Within HSE06 band edges on the r²SCAN+rVV10 line-up, a RuAl(110)/FE-Hf$_{0.5}$Zr$_{0.5}$O$_{2}$(001) (Pca2_1)/RuAl(110) junction at zero bias (short circuit) (8 cation planes thick, ordered alloy, CsCl-type RuAl strained to fit the film, abrupt single-domain model, polarization counted from cubic fluorite, with 1/2 O removed and 1/2 N added for each outermost cation at its top interface, polarized away from the top interface) (remark: this method missed its lab check) is found to have an electron Schottky barrier height with polarization pointing away from the interface of 2.06 eV, an electron Schottky barrier height with polarization pointing toward the interface of 2.07 eV, a hole Schottky barrier height with polarization pointing away from the interface of 3.71 eV and a hole Schottky barrier height with polarization pointing toward the interface of 3.70 eV.
Within RPBE on r²SCAN+rVV10 geometries, a polar Pca2_1 Hf$_{0.5}$Zr$_{0.5}$O$_{2}$(111) slab between the (0001) faces of two ruthenium electrodes shorted together (6 cation planes thick, ordered alloy, hcp Ru strained to fit the film, single domain, polarization counted from cubic fluorite, with Ga in place of all the outermost cations and 1/2 O removed for each outermost cation at its top interface, polarized away from the top interface) (remark: the same calculation in HSE06 missed its lab check) is found to have an electron Schottky barrier height with polarization pointing away from the interface of 1.99 eV, an electron Schottky barrier height with polarization pointing toward the interface of 1.81 eV, a hole Schottky barrier height with polarization pointing away from the interface of 2.06 eV and a hole Schottky barrier height with polarization pointing toward the interface of 2.24 eV.